DFT results

[PBE+rVV10L] WC-type MoN (P-6m2): DOS near E_F (about ±0.2 eV) = 0.556 states/eV per atom, mean carrier speed at the Fermi energy = 6.171 10⁵ m/s
[WC] rock-salt MgS (Fm-3m), (001) surface, 12.9 Å film: CBM depth below vacuum = 2.7 eV
[DFT (PBEsol)] TiNb (I41/amd), (110) surface, 9.1 Å film: mean nearest-neighbor separation = 2.681 Å, slab thickness between the outermost nuclei = 6.691 Å, shortest interatomic contact = 2.672 Å
[DFT-LDA] cesium dichloroiodide (R-3m, rhombohedral), (11-20) surface, 6.0 Å slab: CBM depth below vacuum = 4.0 eV